Computed values

## F at the asymmetric 61.9° grain boundary (1 -5 5)/(-7 -1 1) (Σ17) in fluorite CoSi2, lowest arrangement found, 3.96 solute atoms per nm²
RPBE results
remark: not checked against measurements; the solute changed the boundary's structure; a lower structure may exist
avg. per-solute segregation energy (ref. ground-state site in bulk CoSi2, negative = attractive): -1.85 eV

## Mo3Si in Pm-3n, cubic, solute Be atoms, rich limits set by the pure elements or spontaneous vacancies, ignoring other compounds
PBEsol on r²SCAN geometries results
remark: the same calculation in r2SCAN missed its lab check; this route is in doubt
activation energy for Mo-vacancy-mediated diffusion at equilibrium under Mo-rich conditions, referenced to the most stable site: 5.65 eV
Si-rich equilibrium activation enthalpy of diffusion via V_Mo, with its most stable site as the zero of energy: 3.28 eV

## 4H-SiC, Be at the C position, 4H polytype, charge -1, spin 1/2, on the quasi-cubic site of C, about Cs symmetry
HSE06 hybrid DFT results
sum of Be atomic spin populations: 0.32 electrons
sum of C atomic spin populations: 0.31 electrons
sum of Si atomic spin populations: 0.38 electrons

## zero-bias MIM junction of FE Hf0.5Zr0.5O2(001) (Pca2_1) with W(110) on both sides, 8 cation planes thick, ordered alloy, bcc W strained to fit the film, abrupt single-domain model, polarization counted from cubic fluorite, with Y in place of all the outermost cations and 1/2 O removed for each outermost cation at its top interface, at the bottom electrode
PBEsol on r²SCAN+rVV10 geometries results
remark: the same calculation in r2SCAN+rVV10 missed its lab check; includes any change in the interface's bonding
electron barrier with polarization pointing away from the electrode minus that with it pointing toward the electrode: -0.56 eV

## splitting of an acac ligand from adsorbed Ru(acac)3, giving adsorbed Ru(acac)2 and co-adsorbed acac, on the ruthenium (0001) surface precovered with 5.0 CH3 per square nanometre, 1.59 nm² cell, acac: acetylacetonate
harmonic transition-state theory on rev-vdW-DF2 results
remark: this method missed its lab check on clean surfaces' barriers; the barrier may be too high, as the path starts above the reactants' lowest state; a lower path may have been missed; may be too fast, as any rise to the separated fragments isn't counted
log10(kf/s⁻¹) at 200 °C: -6.5
log10(kf/s⁻¹) at 300 °C: -2.7
log10(kf/s⁻¹) at 400 °C: 0.0
log₁₀ of the reaction probability per gas-surface collision at 300 °C, without blocking by the layer: -16.3

## bare anatase TiO2(101), C atom (bonded to H, C and S; one of 2 alike) of intact adsorbed thiophene, coverage 0.86 per nm²
PBEsol ΔSCF on r²SCAN+rVV10 geometries results
remark: its lab check passed, but had no case like this
C 1s BE (vs. E_vac of the adsorbate-free surface, one-point calibration to experiment): 290.26 eV

## [Zn(NH2OH)3(H2O)3]²⁺ in aqueous solution, octahedral, singlet, ligand bound by 1 O on N and 2 amine N, protonated at O on N ×2 and amine N; ligand, in any protonation state: hydroxylamine
B3LYP-D4/C-PCM with no outer waters results
bond length from Zn to the ligand's O on N: 2.085 Å
shortest amine N–Zn bond: 2.124 angstrom
d_max(Zn–N_amine): 2.155 angstrom
shortest Zn–Ow bond distance: 2.168 angstrom
largest Zn–Ow bond distance: 2.238 angstrom

## gaseous BMe(PH3), name: methyl(phosphine)boron
binary-encounter-Bethe (BEB) theory on G0W0 levels//ωB97X-D3(BJ) results
remark: not checked against measurements; a ground state's spin is unsure
total electron-impact ionization cross section at 50 eV: 11.1 Å²
total electron-impact ionization cross section at 70 eV: 11.2 Å²
total electron-impact ionization cross section at 100 eV: 10.5 Å²
total electron-impact ionization cross section at 200 eV: 7.80 Å²
total electron-impact ionization cross section at 500 eV: 4.37 Å²
total electron-impact ionization cross section at 1000 eV: 2.60 Å²

## CsCl-type RuAl Σ3 (111)[1-10] symmetric tilt boundary with Ag replacing Al, 3.24 solute atoms per nm²
PBEsol + Landauer transport results
remark: the same calculation in r2SCAN missed its lab check on pure metals' clean boundaries; may not be converged
excess specific resistance relative to the clean boundary: -0.42 fΩ m²
RA product: 1.08 fΩ m²
electron reflection coefficient R (mean): 59.9 %
G/A (Landauer): 0.5562 ×10¹⁵ S/m²

## scission of the Si-O bond of SiH(CH3)2-OSiH3 by acid hydrolysis with H3O⁺ in aqueous medium, with SiH(CH3)2-OSiH3 a cluster model of a silylated oxide or low-k film, 3 further explicit waters, etchant at 1 mol/L, associative path
DLPNO-CCSD(T)/CBS//B3LYP-D4 plus ωB97M-V/SMD solvation results
remark: this method missed its lab check; probably too high, as the hydronium must stay beside the bond
Gibbs free energy of activation ΔG‡ at 25 °C for the greatest climb from the reactants or any previously reached minimum: 90.3 kJ/mol
common logarithm of the transition-state theory (TST) rate per bond per second in 1 molar etchant at 25 °C: -3.0

## GaN, interstitial Fe, net spin 4 μB at charge +2 and 3 μB at charge +1
DD-r²SCAN results
remark: from an extrapolated curve; such barriers missed their lab check, and real ones can be far lower
classical hole capture barrier at charge +1 from the configuration coordinate diagram: 0.91 eV

## a-InGaZnO4 (cooling rate 270 K/ps), O atom (of a hydroxyl; neighbours Zn at 2.03 Å (which has 4 O), Zn at 2.07 Å (4 O), In at 2.33 Å (6 O); H at 0.965 Å; 0.97 Å from the defect) at interstitial H (charge +1; as a hydroxyl; nearest metals Zn at 2.6 Å, Zn at 2.6 Å, Zn at 2.7 Å, In at 2.9 Å and Ga at 3.1 Å)
r²SCAN with half a core hole results
remark: such values missed their lab check; a learned potential made the glass
shift in the O K-edge absorption threshold with respect to the same atom without the defect: 1.99 eV
O K-edge absorption centroid shift relative to the same atom without the defect: 1.22 eV

## monoclinic HfO2, Rh at the Hf position, charge -2, spin 1/2, about C1 symmetry, nucleus: O with 2 Hf at 1.99 to 2.09 Å and 1 Rh at 2.02 Å, 2.02 Å from the atom with the most spin
r²SCAN on HSE06 geometries results
quadrupolar coupling constant χ of oxygen-17: -3.35 MHz
Voronoi atomic spin population ρ: -0.005 electrons

## reaction Ni(iPr-amd)2* → Ni(iPr-amd)* + iPr-amd* on Al/Ni-terminated NiAl(110) precovered with 7.3 CH3 per nm², 1.64 nm² cell, iPr-amd: N,N'-diisopropylacetamidinate
rev-vdW-DF2 results
remark: this method missed its lab check on clean surfaces' barriers; the barrier may be too high, as the path starts above the reactants' lowest state; only an estimate, as no saddle converged
transition-state energy relative to the adsorbed reactant: 2.70 eV
Ea,app (from the gas-phase reactant): 1.64 eV

## I-doped ZnO (P63mc, 1.39% of O sites substituted, 5.9×10²⁰ cm⁻³), periodic array of neutral dopants, at the undoped r2SCAN lattice, no spin-orbit coupling
TASK on r²SCAN geometries results
remark: the same calculation in HSE06 missed its lab check
calculated band gap change of the undoped host at the same electron concentration in a jellium background: -0.029 eV
absorption-edge blueshift for the pristine host with as many added electrons and a uniform compensating background: 0.857 eV
optical mass m_opt with the donors replaced by host atoms and jellium at the same free-electron count: 0.397 mₑ
unscreened ħω_p (undoped host, same electron count, jellium background): 1.43 eV

## gas-phase dissociative electron capture by TiCl3(CF3COCHCOCF3) yielding CF3COCHCOCF3⁻ and neutral TiCl3, hfac: hexafluoroacetylacetonato
B2GP-PLYP-D3(BJ)//ωB97X-D3(BJ) results
remark: not checked against measurements
thermochemical threshold at 0 K: -0.04 eV

## zinc-blende InP in F-43m, Rh on In's site, net spin 2 μB at charge 0 and 3 μB at charge -1
r2SCAN meta-GGA results
remark: the spin is unsure; such energies were too low in their lab check
vertical PL energy, conduction band electron captured by the defect at q = 0: 0.19 eV
Franck-Condon photoionization energy for electron release from charge -1: 0.48 eV
vertical emission energy for recombination of a valence band hole with the defect in charge state -1: 0.54 eV
vertical valence-band-to-defect transition energy, initial charge 0: 0.84 eV

## CH3OH adsorbed on Rh(211) precovered with 1.7 acac per nm², 1.78 nm² cell, acac: acetylacetonate
optB88-vdW//rev-vdW-DF2 results
remark: the same calculation in rev-vdW-DF2 missed its lab check on clean surfaces; the clean surface's cell may differ in width
adsorption energy penalty vs. the clean surface (positive = weaker binding): -0.26 eV

## cubic Y2O3, pair made of N at the O position and Ge at the Y position, charge +3, spin 1/2, on the Y site with 6 O at a mean 2.28 Å, about C1 symmetry, nucleus: Y with 6 O at 2.20 to 2.42 Å, 3.27 Å from the atom with the most spin
DD-PBE0 on HSE06 geometries results
Voronoi atomic spin population ρ: 0.004 electrons

## Ni2Si in Pnma, orthorhombic, P at a vacancy trap on the Ni sublattice, the lowest of the inequivalent Ni sites, P next to 8 Ni, one Si atom moved from its own site to a site of Ni, including the vacancy's formation, P taken from PH3 with release of H2, removed Ni referred to the pure element
r²SCAN+rVV10 on rescaled r²SCAN geometries results
remark: not checked against measurements
energy of solution ΔE_sol (ZPE not included): 1.87 eV
ZPE-corrected solution energy (ZPE from r2SCAN): 1.69 eV

## YAG (Y3Al5O12) in Ia-3d, cubic, Cd at the Y position, with the pure elements as reservoirs
HSE06 hybrid DFT results
remark: a hybrid suits this metal reservoir poorly; not checked against measurements
formation energy with the Fermi level at midgap: 7.08 eV
q minimizing the formation energy E_f(q) at EF = Eg/2 above the VBM: -1 e
defect formation energy ΔHD,q (q = 0, EF = EV): 9.33 eV
defect formation energy ΔHD,q (q = -1, EF = EV): 10.22 eV

## the reaction Al(CH3CH(CH2)CH3)Cl2* → Al(CH3CH(CH2)CH3)Cl* + Cl* on Al-terminated D023-ZrAl3(110)
RPBE//rev-vdW-DF2 results
remark: this method puts whole depositions too far uphill
ΔEr (each adsorbed species calculated separately): -0.15 eV

## B on the Si site near the interface of HfO2 on Si(001), 0.0 Å into the amorphous HfO2 from interface 1, the upper (001) face of Si against HfO2
HSE06 hybrid DFT results
remark: one site in one model; includes a wider rearrangement of the stack; this method missed its lab check
+1/-1 trap level above the silicon valence band edge: 0.67 eV

## Si-N bond-breaking reaction in wet etching of silicon nitride by aqueous F⁻ (cluster model SiF3-N(SiH3)2), 6 further explicit waters, etchant at 1 mol/L, associative path
PBE0-D3(BJ)/SMD//B3LYP-D4 results
remark: this method missed its lab check; ωB97M-V's Si-N barriers are far below those from measured etch rates
Gibbs free energy of activation ΔG‡ at 25 °C for the greatest climb from the reactants or any previously reached minimum: 41.7 kJ/mol
common logarithm of the transition-state theory (TST) rate per bond per second in 1 molar etchant at 25 °C: 5.5

## In-Ga-Zn oxide (amorphous, 2:3:1 metal atomic ratio), O atom (bonded to 1 In, 2 Ga and 1 Zn; to 1 In and 3 Ga without the defect; 2.70 Å from the defect) at interstitial H (charge -1; as a hydroxyl; nearest metals In at 2.6 Å, Ga at 2.8 Å, In at 2.9 Å, Ga at 3.0 Å and In at 3.1 Å)
LAK on r²SCAN geometries results
remark: such values missed their lab check; a learned potential made the glass; metals trap two of the electrons, and in HSE06 such forms are almost never as stable as charge +1; includes a lasting rearrangement of the glass
¹⁷O QCC (C_Q): 5.43 MHz

## TaSi2 in P6_222, hexagonal, C40 structure, in shear on (0001) along [01-10], other stresses relaxed
GGA-PBEsol results
remark: the same calculation in r2SCAN missed its lab check
ideal shear strength (first maximum of the true stress): 20.5 GPa

## hydroxylated hexagonal La2O3(0001) surface at a coverage of 10.0 OH nm⁻², C atom (in C7H11HfN; bonded to H, 2 C and Hf; one of 5 alike) of the adsorbed product of the step O-H* + O-Hf(C5H5)(NMe2)2* → (O)2Hf(C5H5)(NMe2)* + HNMe2 (earlier: HfCp(NMe2)3 binds at O-H and loses NMe2 as HNMe2), coverage 0.83 per nm²
r²SCAN ΔSCF on r²SCAN+rVV10 geometries results
remark: its lab check passed, but had no case like this; one of several forms of this termination; the surface is metastable, as it has a lower form; the product may have lower forms; a little less sure, as it converged slowly
C 1s BE (vs. E_vac of the adsorbate-free surface, one-point calibration to experiment): 288.78 eV

## HfN in Fm-3m, Cd migration by the interstitial mechanism
RPBE on r²SCAN geometries results
remark: not checked against measurements
migration energy for three-dimensional diffusion: 2.66 eV
dissolution energy of Cd at the rate-limiting saddle point (reference: bulk cadmium): 14.47 eV
true interstitial energy above the ground-state configuration on a host lattice site: 2.08 eV
migration barrier for purely interstitial diffusion, without occupying a host lattice site: 0.58 eV

## Hf0.5Zr0.5O2 in the tetragonal P42/nmc phase with 9.38% scandium and 9.38% vanadium substitution on the cation sublattice, stress-free, one quasi-random Hf13Zr13Sc3V3O64 cell
HSE06 on r²SCAN+rVV10 geometries results
remark: not checked against measurements
calculated band-gap energy (counting any defect levels): 3.67 eV

## aqueous cleavage of the Ge-Si bond of Ge(OH)2-Si on an edge of a ten-atom cage cut from silicon and capped with H, as on a (100) face, with Si elsewhere (a cluster model of SiGe) by OH⁻, 3 further explicit waters, etchant at 1 mol/L, associative path
B3LYP-D4/C-PCM results
remark: this method missed its lab check; ωB97M-V's barriers for Ge and SiGe are far above those from measured etch rates
free energy rise between the two structures that determine the ωB97M-V barrier (25 °C): 78.2 kJ/mol

## hydroxylated (101) face of α-cristobalite SiO2 with 4.9 OH nm⁻² present as single silanols, band of the bend of OH bonded to Si (mixed with the torsion of OH bonded to Si; the lower in wavenumber of 2 such; one mode per cell) at the reacting site after the step O-HfI3* + NH3 → O-HfI2(NH2)* + HI (earlier: HfI4 binds at O-H and loses I as HI), 1.6 nm² cell
rev-vdW-DF2 results
remark: not checked against measurements; the product may have lower forms
IIR per cell (E ⊥ surface): 82 km/mol

## elementary step AlH* → Al* + H* on the Al-terminated (10-11) surface of Ni2Al3
harmonic transition-state theory on RPBE//rev-vdW-DF2 results
log10(kf/s⁻¹) at 200 °C: 7.6
log10(kf/s⁻¹) at 300 °C: 8.6
log10(kf/s⁻¹) at 400 °C: 9.2
log10 of the reverse rate constant in s⁻¹ at 300 °C, per site at unit coverages: 6.8